With HSE06+D3(BJ), we obtain for In6PNAs2Sb2 [Cm] a calculated energy band gap of 0.00 eV.
Calculations on Mg3PbO4 [I4mm] with r2SCAN+D3(BJ) yield a calculated energy band gap of 2.94 eV.